Calculated properties

crystal & symmetry & system & functional & result & lab value \\
\hline
hexagonal LuAlO3 & #194 & - & r²SCAN & lattice parameter a 3.369 Å; c 11.48 Å; density 7.353 g/cm^3; ⟨d_NN⟩ 1.925 Å & a = 3.614, c = 10.5 Å; LuAlO3 (perovskite, Pnma): density = 8.34 g/cm³ (single crystal) \\
tetragonal YTaAg3Ga3 & #115 & +1.5% (110) biaxial strain & r²SCAN & relative change in the (110) interplanar spacing -1.381 % & - \\
rhombohedral Mg2CdZn2O5 & #160 & - & DFT-LDA & effective mass of electrons 0.17 m_0 & - \\
orthorhombic Ti2MoVSi4 & #25 & -1.5% (010) biaxial strain & GGA-PBE & lattice parameter a 2.894 Å; cell parameter along the b axis 8.108 Å; c 4.851 Å; density 5.178 g/cm^3; ⟨d_NN⟩ 2.580 Å; min. Ti–1NN distance 2.647 Å & - \\